First-principles data

Crystal & Symmetry & Method & Result \\
\hline
Ba3Au4As4 & C2/m & r²SCAN+rVV10 & average partial charge on barium by Bader partitioning 1.35 e; average partial charge on gold by Bader partitioning -0.52 e; average partial charge on arsenic by Bader partitioning -0.48 e \\
Y$_8$SiSe$_3$S$_3$ & R$\bar{3}$m & r²SCAN & average partial charge on yttrium by Bader partitioning 1.55 e; average partial charge on silicon by Bader partitioning -2.19 e; average partial charge on selenium by Bader partitioning -1.62 e; average partial charge on sulfur by Bader partitioning -1.79 e \\
MnAl2Sb2(PO4)6 & R-3 & r²SCAN+U & average partial charge on manganese by Bader partitioning 1.64 e; average partial charge on aluminum by Bader partitioning 2.63 e; average partial charge on antimony by Bader partitioning 3.29 e; average partial charge on phosphorus by Bader partitioning 3.92 e; average partial charge on oxygen by Bader partitioning -1.54 e \\
Sc2Mn3Co & Cmcm & r²SCAN & average partial charge on scandium by Bader partitioning 1.43 e; average partial charge on manganese by Bader partitioning -0.53 e; average partial charge on cobalt by Bader partitioning -1.25 e \\